First-principles data

| crystal | space group | functional | result |
|---|---|---|---|
| CuPtSbO6 | No. 15 | r2SCAN+U | electrons per atom (filled shells, Sb 5p) 1.0; band centre from the valence band top (filled shells, Sb 5p) -5.39 eV; electrons per atom (filled shells, O 2p) 4.9; band centre from the valence band top (filled shells, O 2p) -3.52 eV |
| C2H8N4O6Zn | No. 2 | r2SCAN+rVV10 | electrons per atom (filled shells, Zn 3d) 10; band centre from the valence band top (filled shells, Zn 3d) -3.37 eV; electrons per atom (filled shells, C 2p) 2.2; band centre from the valence band top (filled shells, C 2p) -5.80 eV; electrons per atom (filled shells, O 2p) 5.0; band centre from the valence band top (filled shells, O 2p) -3.29 eV |
| C11H18N2Sn | No. 2 | r2SCAN+rVV10 | electrons per atom (filled shells, Sn 5p) 1.4; band centre from the valence band top (filled shells, Sn 5p) -3.65 eV; electrons per atom (filled shells, C 2p) 3.0; band centre from the valence band top (filled shells, C 2p) -5.56 eV |
| Pt2CdZn | No. 123 | r²SCAN | electrons per atom (filled shells, Pt 5d) 9.3; band centre from the Fermi level (filled shells, Pt 5d) -3.08 eV; electrons per atom (filled shells, Cd 4d) 10; band centre from the Fermi level (filled shells, Cd 4d) -9.14 eV; electrons per atom (filled shells, Zn 3d) 10; band centre from the Fermi level (filled shells, Zn 3d) -7.27 eV |
| C11H14N2O5 | No. 2 | r2SCAN+rVV10 | electrons per atom (filled shells, C 2p) 2.7; band centre from the valence band top (filled shells, C 2p) -5.12 eV; electrons per atom (filled shells, H 1s) 0.7; band centre from the valence band top (filled shells, H 1s) -5.31 eV; electrons per atom (filled shells, O 2p) 4.4; band centre from the valence band top (filled shells, O 2p) -3.93 eV |
| Ca8Ir2Sn | No. 5 | r²SCAN | electrons per atom (filled shells, Ir 5d) 8.9; band centre from the Fermi level (filled shells, Ir 5d) -1.86 eV; electrons per atom (filled shells, Sn 5s) 1.8; band centre from the Fermi level (filled shells, Sn 5s) -7.15 eV; electrons per atom (filled shells, Sn 5p) 4.2; band centre from the Fermi level (filled shells, Sn 5p) -1.66 eV |
| Ba6PtAu2In | No. 146 | r²SCAN | electrons per atom (filled shells, Ba 5p) 6.0; band centre from the Fermi level (filled shells, Ba 5p) -14.41 eV; electrons per atom (filled shells, Pt 5d) 9.5; band centre from the Fermi level (filled shells, Pt 5d) -3.00 eV; electrons per atom (filled shells, Au 5d) 9.9; band centre from the Fermi level (filled shells, Au 5d) -4.81 eV |
| NaBi3O4Br2 | No. 38 | r²SCAN | electrons per atom (filled shells, Bi 6s) 1.7; band centre from the valence band top (filled shells, Bi 6s) -8.24 eV; electrons per atom (filled shells, Bi 6p) 1.4; band centre from the valence band top (filled shells, Bi 6p) -3.21 eV; electrons per atom (filled shells, O 2p) 5.0; band centre from the valence band top (filled shells, O 2p) -2.33 eV |